Simulation summary

Compound  Symmetry  Method  Remark  Formation enthalpy [eV atom⁻¹]
Ge$_{3}$Pb$_{3}$C$_{2}$  R3m  LDA  -  0.58
OsNaKO$_{4}$  I$\bar{4}$  MACE-MPA-0 (machine-learned potential)  doubtful: it relaxed to a cell whose proportions differ from the given one's by over 8%  -1.49
PtMo$_{2}$Nb  P4/mmm  r2SCAN  -  -0.16
Sr$_{2}$Ge$_{4}$Te$_{5}$S  C2/m  optB88-vdW  -  -0.68